Computed values

orthorhombic IrSi [Pnma, No. 62], tin impurity atoms dissolved, rich limits set by the pure elements or spontaneous vacancies, ignoring other compounds by RPBE on r2SCAN geometries (remark: the same calculation in r2SCAN missed its lab check; this route is in doubt) => Ir-rich equilibrium activation enthalpy of diffusion via V_Si, with its most stable site as the zero of energy 2.89 eV, activation energy for Si-vacancy-mediated diffusion at equilibrium under Si-rich conditions, referenced to the most stable site 4.85 eV
clean GaAs(110), etch step *GaCl + HCl(g) → *GaCl-Cl + H (on 1 As), where Cl is shared with Ga (HCl splitting its H-Cl bond; once the site has reacted with 1 HCl), 1.35 nm² cell by r2SCAN+rVV10 (remark: the molecule first splits at other atoms; the saddle covers only a later part of the step; charges from the smooth valence density) => AIM atomic charge of the reacting Ga at the TS geometry 1.10 e, AIM atomic charge of the reacting As at the TS geometry -0.23 e, AIM atomic charge of the reacting Cl at the TS geometry -0.65 e, AIM atomic charge of the reacting H at the TS geometry -0.18 e